crystal, symmetry, functional, result
CuAu-ordered Ga0.5Al0.5N, "P-4m2, No. 115", GGA-PBE, theoretical band gap 2.7 eV
hexagonal rhenium diboride, -, GGA-PBEsol, "density of states within about 0.2 eV of the Fermi level 0.211 states/eV per atom; Drude plasma energy (mean over directions) 6.138 eV; Drude plasma energy (in the basal plane) 4.569 eV; Drude plasma energy (along c) 8.441 eV; resistivity times mean free path, ρλ (mean over directions) 10.79 10⁻¹⁶ Ω m²; resistivity times mean free path, ρλ (in the basal plane) 17.20 10⁻¹⁶ Ω m²"